First-principles data

MACE-MPA-0 (machine-learned potential) run on BaInO6SrTa (I4/mmm) (remark: doubtful: the cell and its end members may not have kept one structure) finished: energy of mixing ΔE_mix (reference states: Ba2InTaO6 and Sr2InTaO6, both in space group P4/mmm) = 3.678 meV per atom